First-principles data

crystal; system; functional; remark; result
the reaction MoH2(Cp)* → MoH2* + (Cp)* on Mo/N-terminated β-Mo2N(001); -; harmonic transition-state theory on optB88-vdW//rev-vdW-DF2; "the same calculation in rev-vdW-DF2 missed its lab check on barriers; no saddle, and the path may rise further"; "log10 kf(200 °C) in s⁻¹ -0.1; log10 kf(300 °C) in s⁻¹ 2.2; log10 kf(400 °C) in s⁻¹ 3.7; log10 of the reverse rate coefficient in s⁻¹ per surface site at 300 °C, for unit coverages of the reacting species 7.3"
CH3CH(CH3)NC(CH3)NC(CH2)CH3* → CH3CH(CH3)NC(CH3)N* + CH3CCH2* on Al-terminated θ-CuAl2(001); -; harmonic transition-state theory on rev-vdW-DF2; this method missed its lab check on barriers; "log10 kf(200 °C) in s⁻¹ 3.9; log10 kf(300 °C) in s⁻¹ 5.7; log10 kf(400 °C) in s⁻¹ 6.9; log10 of the reverse rate coefficient in s⁻¹ per surface site at 300 °C, for unit coverages of the reacting species -5.5"
Rh(111) surface reaction CF3COCHCOCF3(ad) → CF3C(O)CC(CF3)O(ad) + H(ad); hfac: hexafluoroacetylacetonate; harmonic transition-state theory on optB88-vdW//rev-vdW-DF2; the same calculation in rev-vdW-DF2 missed its lab check on barriers; "log10 kf(200 °C) in s⁻¹ 5.0; log10 kf(300 °C) in s⁻¹ 6.5; log10 kf(400 °C) in s⁻¹ 7.6; log10 of the reverse rate coefficient in s⁻¹ per surface site at 300 °C, for unit coverages of the reacting species 6.9"
SiH2F2* decomposition to SiH2F* + F* on the Si termination of C49-TiSi2(021) in the a < c < b cell setting; -; harmonic transition-state theory on optB88-vdW//rev-vdW-DF2; the same calculation in rev-vdW-DF2 missed its lab check on barriers; "log10 kf(200 °C) in s⁻¹ 4.9; log10 kf(300 °C) in s⁻¹ 6.1; log10 kf(400 °C) in s⁻¹ 6.9; log10 of the reverse rate coefficient in s⁻¹ per surface site at 300 °C, for unit coverages of the reacting species 1.4; reactive sticking coefficient at 300 °C (log10) -8.2"
the reaction SiH3SiH2* → SiH3* + SiH2* on Ni-terminated δ-Ni2Si(100) (axes b < a < c); -; harmonic transition-state theory on optB88-vdW//rev-vdW-DF2; "the same calculation in rev-vdW-DF2 missed its lab check on barriers; a bond is so stretched that an adsorbate may be little more than its pieces; the barrier may be too low, as DFT didn't follow the whole path"; "log10 kf(200 °C) in s⁻¹ 8.8; log10 kf(300 °C) in s⁻¹ 9.4; log10 kf(400 °C) in s⁻¹ 9.9"
H2_ad → 2 H_ad on Mo(321) with a preadsorbed C layer of 7.2 atoms nm⁻²; cell cross-section 1.11 nm^2; harmonic transition-state theory on RPBE//rev-vdW-DF2; the surface itself rearranges; "log10 kf(200 °C) in s⁻¹ 12.8; log10 kf(300 °C) in s⁻¹ 12.8; log10 kf(400 °C) in s⁻¹ 12.8; log10 of the reverse rate coefficient in s⁻¹ per surface site at 300 °C, for unit coverages of the reacting species 6.6; log10 of the reactive sticking probability at 300 °C, assuming no blocking by the layer -0.4"
Si3H8(a) → SiH3SiH2SiH2(a) + H(a) on Si-terminated t-MoSi2(112) predosed to a coverage of 12.1 O atoms/nm²; cell cross-section 1.24 nm^2; harmonic transition-state theory on RPBE//rev-vdW-DF2; "the surface itself rearranges; the layer has a lower arrangement that the search missed; may include a further rebuilding of the surface; the saddle is mainly another motion than the bond's breaking; the reactant is unbound in this method, so this means little"; "log10 kf(200 °C) in s⁻¹ 2.4; log10 kf(300 °C) in s⁻¹ 4.0; log10 kf(400 °C) in s⁻¹ 5.2"
surface dissociation step CH3CCHCCH3* + * → CH3CCHCCH2* + H* on Al/Ir-terminated IrAl(110); -; harmonic transition-state theory on rev-vdW-DF2; this method missed its lab check on barriers; "log10 kf(200 °C) in s⁻¹ 2.0; log10 kf(300 °C) in s⁻¹ 3.8; log10 kf(400 °C) in s⁻¹ 5.1; log10 of the reverse rate coefficient in s⁻¹ per surface site at 300 °C, for unit coverages of the reacting species 5.7"
the reaction SiI2CH2CHCH2* → CH2CHCH2* + SiI2* on Si-terminated PtSi(011) (axes b < a < c); -; harmonic transition-state theory on rev-vdW-DF2; "this method missed its lab check on barriers; a lower path, on which other bonds change too, may exist"; "log10 kf(200 °C) in s⁻¹ -0.2; log10 kf(300 °C) in s⁻¹ 2.4; log10 kf(400 °C) in s⁻¹ 4.2; log10 of the reverse rate coefficient in s⁻¹ per surface site at 300 °C, for unit coverages of the reacting species 4.9"
reaction Ru(chd)(CO)2* → Ru(CO)2* + chd* on Ru/Si-terminated CsCl-type RuSi(110); chd: 1,3-cyclohexadiene; harmonic transition-state theory on r2SCAN+rVV10//rev-vdW-DF2; the same calculation in rev-vdW-DF2 missed its lab check on barriers; "log10 kf(200 °C) in s⁻¹ -2.3; log10 kf(300 °C) in s⁻¹ 0.4; log10 kf(400 °C) in s⁻¹ 2.2; log10 of the reverse rate coefficient in s⁻¹ per surface site at 300 °C, for unit coverages of the reacting species 1.0"
the reaction C2H5* → CH3CH* + H* on Sc/Si-terminated ScSi(010) (axes c < a < b); -; harmonic transition-state theory on r2SCAN+rVV10//rev-vdW-DF2; the same calculation in rev-vdW-DF2 missed its lab check on barriers; "log10 kf(200 °C) in s⁻¹ -3.8; log10 kf(300 °C) in s⁻¹ -0.8; log10 kf(400 °C) in s⁻¹ 1.3; log10 of the reverse rate coefficient in s⁻¹ per surface site at 300 °C, for unit coverages of the reacting species 5.6"
reaction EtCpH* → (EtCp)* + H* on Ni/Si-terminated NiSi(010) (axes b < a < c); EtCpH: 1-ethylcyclopentadiene; harmonic transition-state theory on optB88-vdW//rev-vdW-DF2; the same calculation in rev-vdW-DF2 missed its lab check on barriers; "log10 kf(200 °C) in s⁻¹ 4.8; log10 kf(300 °C) in s⁻¹ 6.4; log10 kf(400 °C) in s⁻¹ 7.5; log10 of the reverse rate coefficient in s⁻¹ per surface site at 300 °C, for unit coverages of the reacting species 6.2; reactive sticking coefficient at 300 °C (log10) 0.0"